[DD-RSH-CAM] Ga7AlAs8 (space group F-43m), interstitial O, an ordered alloy: distance from the O atom to its nearest neighbour, Al (charge 0) = 1.69 Å, distance from the O atom to its nearest neighbour, Al (charge -2) = 1.82 Å